Calculated properties

SiAsCl in Ima2 (at 1 GPa) was studied in PBE+D3(BJ), where its direction-averaged hole mass m_h (harmonic mean) equals 1.200 m0.